{"compound": "Pb2O(SeO4)", "space_group": "C2/m", "method": "r2SCAN meta-GGA", "bulk modulus [GPa]": 42}
{"compound": "RbK₂BiSe₃ (rubidium potassium bismuth selenide)", "space_group": "P2₁3", "method": "r2SCAN+rVV10", "electron density of states mass [m_e]": 10, "effective density of conduction states at 300 K [per cm³]": 8.4e+20, "distance to the next conduction band [eV]": 0.00, "hole mass [m_e]": 7.6, "hole density of states mass [m_e]": 13, "effective density of valence states at 300 K [per cm³]": 1.1e+21}
{"compound": "PdB₂O₄", "space_group": "I4̄2d", "method": "r2SCAN meta-GGA", "electron density of states mass [m_e]": 1.5, "effective density of conduction states at 300 K [per cm³]": 4.5e+19, "distance to the next conduction band [eV]": 0.65, "hole mass [m_e]": 4.4, "hole density of states mass [m_e]": 5.6, "effective density of valence states at 300 K [per cm³]": 3.3e+20}
{"compound": "Cs2VSeS2", "space_group": "C2/m", "method": "r2SCAN+rVV10", "electron effective mass [electron masses]": 3.80}
{"compound": "La6PdAu2C", "space_group": "P21/c", "method": "r2SCAN meta-GGA", "volume [Å³ per atom]": 29.1}
{"compound": "Cs₃Nb₂I₉ (cesium niobium iodide)", "space_group": "P6₃/mmc", "method": "r2SCAN+rVV10", "sizes of spin moments (with spin-orbit coupling, Nb) [μB]": 0.63}
{"compound": "LiMnAs (lithium manganese arsenide)", "space_group": "P4/nmm", "method": "r2SCAN meta-GGA", "electron density of states mass [m_e]": 1.2, "effective density of conduction states at 300 K [per cm³]": 3.5e+19, "distance to the next conduction band of its spin [eV]": 0.00, "hole mass [m_e]": 0.97, "hole density of states mass [m_e]": 2.3, "effective density of valence states at 300 K [per cm³]": 8.6e+19}
{"compound": "La12Ni6Si", "space_group": "Im-3", "method": "r2SCAN meta-GGA", "states at the Fermi level per eV per atom of its element (La 5d)": 1.08, "states at the Fermi level per eV per atom of its element (La 4f)": 0.12, "states at the Fermi level per eV per atom of its element (Ni 3d)": 0.27, "states at the Fermi level per eV per atom of its element (Si 3p)": 0.40}